Compound	System	Method	Remark	Result
aluminum nitride	zirconium on the aluminum site paired with oxygen on the nitrogen site, charge 0, spin 1, about Cs symmetry, nucleus: Zr with 4 N at 2.10 to 2.69 Å and 1 O at 2.21 Å, part of the defect and with the most spin	DD-PBE0 on HSE06 geometries	hardly checked against measurements for such a metal; the ground state is unsure; much of the isotropic part may be the PAW potential's error; the isotropic part is numerically unsure by about 3 MHz; the orbital term is left out, and may be large; the isotropic part lacks core polarization	⁹¹Zr isotropic hyperfine coupling constant 58.1 MHz
amorphous In-Ga-Zn oxide (In:Ga:Zn = 10:1:1)	O atom (bonded to 2 In and 1 Ga; to 3 In and 1 Ga without the defect; 3.55 Å from the defect) at interstitial H (charge +1; as a hydroxyl; nearest metals Ga at 2.4 Å, In at 2.6 Å, In at 2.8 Å, In at 2.9 Å and Zn at 3.2 Å)	r2SCAN	such values missed their lab check; a learned potential made the glass; includes a lasting rearrangement of the glass	¹⁷O quadrupole coupling C_Q (eQV_zz/h) 4.15 MHz; EFG tensor asymmetry 0.67